Computed values

BIn$_2$LaRu$_2$ [P4/mmm]; r2SCAN; volumetric mass density 8.594 g/cc; avg. NN distance r$_{NN}$ 2.478 Å; unit-cell parameter a 4.307 Å; lattice parameter c 6.058 Å; average In-site bond length (6 nearest neighbors) 2.802 Å
FrAu₂CuSe₂ [C2/m]; r2SCAN; volumetric mass density 7.160 g/cc; avg. NN distance r$_{NN}$ 2.586 Å; unit-cell parameter a 9.229 Å; unit-cell parameter b 6.535 Å; lattice parameter c 6.483 Å; β (conventional cell) 95.93 degrees
H$_4$Li$_2$Mg [I4/mmm]; PBEsol; volumetric mass density 0.975 g/cc; avg. NN distance r$_{NN}$ 1.820 Å; unit-cell parameter a 3.671 Å; lattice parameter c 10.67 Å; average Li-site bond length (9 nearest neighbors) 2.449 Å
Au$_3$C$_6$LiNa$_2$ [R32]; r2SCAN; volumetric mass density 5.123 g/cc; avg. NN distance r$_{NN}$ 1.735 Å; unit-cell parameter a 7.193 Å
BiCl$_6$Cs$_2$In [Fm$\bar{3}$m]; HSE06; volumetric mass density 3.566 g/cc; avg. NN distance r$_{NN}$ 3.006 Å; unit-cell parameter a 11.43 Å; average In-site bond length (6 nearest neighbors) 3.008 Å
Ca$_6$In$_3$Ni$_2$Pd [Cmmm]; r2SCAN; volumetric mass density 4.633 g/cc; avg. NN distance r$_{NN}$ 3.070 Å; unit-cell parameter a 4.978 Å; unit-cell parameter b 14.91 Å; lattice parameter c 7.810 Å; mean separation ⟨d⟩ between palladium and its 8 closest neighbors 3.018 Å
K2Te [Fm-3m], +4.5% uniaxial strain along [001]; HSE06; volumetric mass density 2.431 g/cc; avg. NN distance r$_{NN}$ 3.577 Å; minimum distance from K to its nearest neighbors 3.577 Å; longest center-to-vertex distance in the K coordination polyhedron 3.577 Å; average transverse strain -1.148 % [measured: unstrained K2Te (fluorite, Fm-3m): density 2.52 g/cm³ (pycnometric)]
BaFeO$_3$ [Pm$\bar{3}$m], under biaxial strain of -0.75% in the (001) plane; PBEsol; volumetric mass density 6.893 g/cc; avg. NN distance r$_{NN}$ 2.093 Å; minimum distance from O to its nearest neighbors 1.928 Å; longest center-to-vertex distance in the O coordination polyhedron 1.954 Å; strain perpendicular to the (001) plane 0.629 % [measured: unstrained BaFeO3 (perovskite type): density 6.303 g/cm³ (X-ray cell volume)]
BiCuSeTe [R-3m]; PBEsol; volumetric mass density 7.545 g/cc; avg. NN distance r$_{NN}$ 2.704 Å; unit-cell parameter a 4.195 Å; lattice parameter c 41.51 Å; average Bi-site bond length (10 nearest neighbors) 3.440 Å
AgNi$_3$ [C2/m]; r2SCAN; volumetric mass density 9.571 g/cc; avg. NN distance r$_{NN}$ 2.474 Å; mean separation ⟨d⟩ between silver and its 12 closest neighbors 2.669 Å
Ge$_2$IrNi$_2$Pd [P4mm]; r2SCAN; volumetric mass density 11.73 g/cc; avg. NN distance r$_{NN}$ 2.392 Å; unit-cell parameter a 3.580 Å; lattice parameter c 6.200 Å; average Ir-site bond length (13 nearest neighbors) 2.817 Å
Na2Al2STeSe2 [C2]; r2SCAN; volumetric mass density 3.225 g/cc; avg. NN distance r$_{NN}$ 2.466 Å; unit-cell parameter a 11.38 Å; unit-cell parameter b 6.623 Å; lattice parameter c 6.723 Å; β (conventional cell) 122.0 degrees
Ag$_5$FH$_4$ [C2/m]; r2SCAN; volumetric mass density 8.012 g/cc; avg. NN distance r$_{NN}$ 2.021 Å; unit-cell parameter a 10.66 Å; unit-cell parameter b 2.879 Å; lattice parameter c 7.982 Å; β (conventional cell) 107.9 degrees
Cd$_2$Hg$_2$Mg$_2$S$_5$Te [C2]; PBEsol; volumetric mass density 5.197 g/cc; avg. NN distance r$_{NN}$ 2.515 Å; unit-cell parameter a 5.935 Å; unit-cell parameter b 17.46 Å; lattice parameter c 5.933 Å; β (conventional cell) 90.27 degrees
CoCuNi$_2$ [P2/m]; PBEsol; volumetric mass density 9.399 g/cc; avg. NN distance r$_{NN}$ 2.459 Å; unit-cell parameter a 4.259 Å; unit-cell parameter b 2.460 Å; lattice parameter c 8.215 Å; β (conventional cell) 100.1 degrees
LiMoOsGa [F-43m]; r2SCAN; volumetric mass density 10.97 g/cc; avg. NN distance r$_{NN}$ 2.613 Å; unit-cell parameter a 6.034 Å; average Ga-site bond length (8 nearest neighbors) 2.613 Å
strontium chloride (SrCl$_2$) [P4$_2$/mnm]; HSE06; volumetric mass density 2.590 g/cc; avg. NN distance r$_{NN}$ 2.906 Å; unit-cell parameter a 6.728 Å; lattice parameter c 4.490 Å; average Sr-site bond length (6 nearest neighbors) 2.909 Å [measured: SrCl2 (Fm-3m): density 3.05 g/cm³ (288 to 298 K)]
AsS$_2$Y [Cm]; PBEsol; volumetric mass density 3.627 g/cc; avg. NN distance r$_{NN}$ 2.477 Å; unit-cell parameter a 15.73 Å; unit-cell parameter b 3.888 Å; lattice parameter c 6.915 Å; β (conventional cell) 99.29 degrees
Br$_6$CdCsGa [P312]; HSE06; volumetric mass density 3.835 g/cc; avg. NN distance r$_{NN}$ 2.703 Å; unit-cell parameter a 6.959 Å; lattice parameter c 8.203 Å; average Ga-site bond length (6 nearest neighbors) 2.555 Å
AlCo$_4$Ga$_5$Pt$_2$ [I4/mmm]; r2SCAN; volumetric mass density 11.03 g/cc; avg. NN distance r$_{NN}$ 2.511 Å; unit-cell parameter a 3.928 Å; lattice parameter c 19.55 Å; average Pt-site bond length (14 nearest neighbors) 2.836 Å
GeInSSb [P3m1]; r2SCAN+D3(BJ); volumetric mass density 5.037 g/cc; avg. NN distance r$_{NN}$ 2.587 Å; unit-cell parameter a 4.009 Å; lattice parameter c 8.082 Å; average Sb-site bond length (3 nearest neighbors) 2.633 Å
MgTaZr$_2$ [Cmmm]; r2SCAN; volumetric mass density 7.445 g/cc; avg. NN distance r$_{NN}$ 2.949 Å; unit-cell parameter a 3.778 Å; unit-cell parameter b 4.659 Å; lattice parameter c 9.823 Å; average Zr-site bond length (12 nearest neighbors) 3.163 Å
Pt3CdAg [P2/m]; PBEsol; volumetric mass density 16.91 g/cc; avg. NN distance r$_{NN}$ 2.794 Å; unit-cell parameter a 4.833 Å; unit-cell parameter b 2.812 Å; lattice parameter c 11.74 Å; β (conventional cell) 97.28 degrees
TiNi2 [Fd-3m]; r2SCAN; volumetric mass density 7.479 g/cc; avg. NN distance r$_{NN}$ 2.485 Å; unit-cell parameter a 6.646 Å; average Ti-site bond length (16 nearest neighbors) 2.786 Å